Computed values

RPBE run on interstitial F solute at the (131) twin grain boundary in C54-type TiSi₂, 1.37 solute atoms per nm², with a the shortest axis and c the longest (remark: not checked against measurements) finished: segregation energy at the most favourable site relative to the corresponding bulk TiSi₂ site, negative if bound = -0.98 eV